Simulation summary

DFT-r2SCAN gives Pd4Ag3Zn [I4/mmm] a Bader partial charge averaged over Pd sites of -0.20 e, a Bader partial charge averaged over Ag sites of 0.09 e and a Bader partial charge averaged over Zn sites of 0.52 e.

r2SCAN+rVV10 gives Ba$_{4}$IrAu [C2/c, #15] a Bader partial charge averaged over Ba sites of 0.84 e, a Bader partial charge averaged over Ir sites of -1.97 e and a Bader partial charge averaged over Au sites of -1.38 e.

DFT-r2SCAN predicts that CaGa2SnO6 [R3] has a Bader partial charge averaged over Ca sites of 1.60 e, a Bader partial charge averaged over Ga sites of 1.98 e, a Bader partial charge averaged over Sn sites of 2.53 e and a Bader partial charge averaged over O sites of -1.35 e.

DFT-r2SCAN gives Ca$_{2}$Rh$_{5}$Ge$_{4}$ [Fmmm, #69] a Bader partial charge averaged over Ca sites of 1.46 e, a Bader partial charge averaged over Rh sites of -0.70 e and a Bader partial charge averaged over Ge sites of 0.15 e.